Simulation summary

| Crystal | Case | Functional | Remark | Harmonic wavenumber (intensity-weighted mean) [cm-1] |
|---|---|---|---|---|
| α-cristobalite SiO2(101) with 4.9 single silanols per nm² | band of the Si-O stretch of OH bonded to Si (mixed with the bend of OH bonded to Si; motion of the slab's own bonds; 8 modes per cell) at the reacting site after the step O-SiMe3* + AlCl3 → O-AlCl2* + SiMe3Cl (earlier: SiMe3(NMe2) binds at O-H and loses NMe2 as HNMe2), 1.6 nm² cell | rev-vdW-DF2 | such values missed their lab check in r2SCAN+rVV10; the product may have lower forms | 911 |